| Compound | Case | Functional | Remark | Outward E_kin of InF₃ after escape (estimate for 10.42 eV recoil) [eV] | Outward E_kin of InF₃ after escape (estimate for 13.4 eV recoil) [eV] |
|---|---|---|---|---|---|
| a-InGaZnO₄ with each replaced O exchanged for 2 F, 7.7 per nm², starting from the bare surface | recoil ejection of InF from the surface, kick along the outward normal to the group InF as a whole with ligands that it shared with its neighbours, which has 2 In-O, 3 In-F and 1 F-Zn bonds to the surface and whose In lies 1.78 Å below the highest atom, 1.16 nm² cell at 0 K | r2SCAN molecular dynamics | not checked against measurements; a learned potential made the glass | 1.07 | 3.60 |